DFT results

When the YZn(110)/Ba₂Nb₅O₉(001) interface is calculated with r2SCAN+rVV10, the work of separation is 1.87 J m-2, the smallest cross-interface atomic separation is 2.28 Å and the contact potential difference Φ(YZn) − Φ(Ba₂Nb₅O₉) is 0.658 eV.

When P-3m1 La2O3(0001) on R-3m RbErO2(0001) is calculated with r2SCAN+rVV10, the work of separation is 0.209 J m-2, the smallest cross-interface atomic separation is 3.31 Å and the interface dipole is 0.373 eV.

When the hexagonal GaN(11-20)/CaTiO₃(010) interface is calculated with r2SCAN+rVV10, the work of separation is 2.39 J m-2, the smallest cross-interface atomic separation is 2.00 Å and the interface dipole is 3.49 eV.

When the InGaO₃(0001)/ScAlN₂(100) [wurtzite (11-20)] interface is calculated with r2SCAN+rVV10, the work of separation is 2.74 J m-2, the smallest cross-interface atomic separation is 1.72 Å and the interface dipole is -0.365 eV.

We ran r2SCAN+rVV10 on Im-3m Nb(110) on P21/c LaVO4(001), fit 3 (remark: this method failed a lab check: work of separation) and found that its work of separation is 2.21 J m-2.

When the NbP(103)/TaP(103) interface is calculated with r2SCAN+rVV10, the work of separation is 2.69 J m-2, the smallest cross-interface atomic separation is 2.55 Å and the contact potential difference Φ(NbP) − Φ(TaP) is 0.0228 eV.

When the Gd₂BiO₂(101)/hexagonal BN(0001) interface is calculated with r2SCAN+rVV10 (remark: this method failed a lab check: work of separation), the work of separation is 0.344 J m-2.

We ran r2SCAN+rVV10 on the YGe(111)/TiSi₂(111) [Fddd] interface and found that its work of separation is 1.97 J m-2, its smallest cross-interface atomic separation is 2.35 Å and its contact potential difference Φ(YGe) − Φ(TiSi₂) is -0.802 eV.

When the Sn(100)/ZrNi₃(10-11) interface is calculated with r2SCAN+rVV10, the work of separation is 3.35 J m-2, the smallest cross-interface atomic separation is 2.47 Å and the contact potential difference Φ(Sn) − Φ(ZrNi₃) is -0.501 eV.

We ran r2SCAN+rVV10 on P4/nmm BiOI(001) on Pmc21 InGaN2(100) [wurtzite (11-20)] and found that its work of separation is 0.444 J m-2, its smallest cross-interface atomic separation is 3.15 Å and its interface dipole is -0.688 eV.

We ran r2SCAN+rVV10 on Pbcn Mo2C(010) on C2/c Ta2O5(110) (remark: this method failed a lab check: work of separation) and found that its work of separation is 2.03 J m-2.

We ran r2SCAN+rVV10 on the Ta₆S(10-1)/Ba₂OTe(001) interface (remark: this method failed a lab check: work of separation) and found that its work of separation is 0.909 J m-2.

When the SrSb₂O₆(10-12)/t-ZrO₂(100) interface is calculated with r2SCAN+rVV10, the work of separation is 2.07 J m-2, the smallest cross-interface atomic separation is 1.96 Å and the interface dipole is 0.938 eV.

When the LaAlO₃(10−14) (rhombohedral perovskite type)/Ni(111) interface is calculated with r2SCAN+rVV10 (remark: this method failed a lab check: a work of adhesion's change between two substrates), the work of separation is 1.51 J m-2, the adhesion work (no more than twice the surface energy of the metal) is 1.51 J m-2 and the contact angle θ is 113 degrees.

When the NiSb₂(101)/WC(10-10) interface is calculated with r2SCAN+rVV10, the work of separation is 2.10 J m-2, the smallest cross-interface atomic separation is 2.00 Å and the contact potential difference Φ(NiSb₂) − Φ(WC) is -0.766 eV.

We ran r2SCAN+rVV10 on the HfO₂(101) (tetragonal zirconia structure)/Hf(0001) interface (remark: this method failed a lab check: a work of adhesion's change between two substrates) and found that its work of separation is 2.28 J m-2, its adhesion work (no more than twice the surface energy of the metal) is 2.28 J m-2 and its contact angle θ is 86.9 degrees.

We ran r2SCAN+rVV10 on the SnO2-ended BaSnO₃(001) (cubic perovskite type)/Ni(111) interface (remark: this method failed a lab check: a work of adhesion's change between two substrates) and found that its work of separation is 1.92 J m-2, its adhesion work (no more than twice the surface energy of the metal) is 1.92 J m-2 and its contact angle θ is 103 degrees.

When the NaMgAs(001)/Ge(100) interface is calculated with r2SCAN+rVV10, the work of separation is 0.682 J m-2, the smallest cross-interface atomic separation is 2.59 Å and the interface dipole is -2.11 eV.

We ran r2SCAN+rVV10 on the WN(0001)/Sb₂Te₃(0001) interface, lattice match 2 (remark: this method failed a lab check: work of separation) and found that its work of separation is 1.80 J m-2.

We ran r2SCAN+rVV10 on the LiPb(01-12)/ZnSe(110) interface (remark: this method failed a lab check: work of separation) and found that its work of separation is 0.471 J m-2.

We ran r2SCAN+rVV10 on the Pt(111)/Ca₄Bi₂O(001) interface (remark: this method failed a lab check: work of separation) and found that its work of separation is 2.10 J m-2.

We ran r2SCAN+rVV10 on the Sn(100)/Hf₅Al₃N(10-10) interface and found that its work of separation is 2.10 J m-2, its smallest cross-interface atomic separation is 2.64 Å and its contact potential difference Φ(Sn) − Φ(Hf₅Al₃N) is -0.567 eV.

We ran r2SCAN+rVV10 on Pmmn Cu3Al(001) on P63/mmc V2AlC(0001) and found that its work of separation is 4.27 J m-2, its smallest cross-interface atomic separation is 2.51 Å and its contact potential difference Φ(Cu₃Al) − Φ(V₂AlC) is -0.0745 eV.

We ran r2SCAN+rVV10 on the YP(100)/Dy(10-10) interface and found that its work of separation is 1.69 J m-2, its smallest cross-interface atomic separation is 2.67 Å and its contact potential difference Φ(YP) − Φ(Dy) is 0.619 eV.

We ran r2SCAN+rVV10 on the TaN(11-20) [P-6m2]/NbGe₂(0001) interface and found that its work of separation is 3.50 J m-2, its smallest cross-interface atomic separation is 2.40 Å and its contact potential difference Φ(TaN) − Φ(NbGe₂) is 0.309 eV.

We ran r2SCAN+rVV10 on the ScAl₃C₃(0001)/rhombohedral CuAlO₂(11-20) interface and found that its work of separation is 1.43 J m-2, its smallest cross-interface atomic separation is 2.05 Å and its interface dipole is -0.534 eV.

When the Al(111)/TaSi₂(0001) interface is calculated with r2SCAN+rVV10, the work of separation is 3.30 J m-2, the smallest cross-interface atomic separation is 2.72 Å and the contact potential difference Φ(Al) − Φ(TaSi₂) is -0.207 eV.

We ran r2SCAN+rVV10 on the Al(100)/NaMgAs(101) interface, lattice match 3 (remark: this method failed a lab check: work of separation) and found that its work of separation is 0.685 J m-2.

When the InSe(0001) [P-6m2]/BaSe₃(101) interface is calculated with r2SCAN+rVV10, the work of separation is 0.287 J m-2, the smallest cross-interface atomic separation is 3.21 Å and the interface dipole is 0.326 eV.

When the HgF₂(111)/CaF₂(111) interface is calculated with r2SCAN+rVV10, the work of separation is 1.06 J m-2, the smallest cross-interface atomic separation is 2.36 Å and the interface dipole is 0.400 eV.

When the YF₃(001) (β-YF3 type)/W(110) interface is calculated with r2SCAN+rVV10 (remark: this method failed a lab check: a work of adhesion's change between two substrates), the work of separation is 0.920 J m-2, the adhesion work (no more than twice the surface energy of the metal) is 0.922 J m-2 and the contact angle θ is 140 degrees.

We ran r2SCAN+rVV10 on the SrZrN₂(10-14)/BaSnO₃(110) interface and found that its work of separation is 1.22 J m-2, its smallest cross-interface atomic separation is 2.08 Å and its interface dipole is -1.44 eV.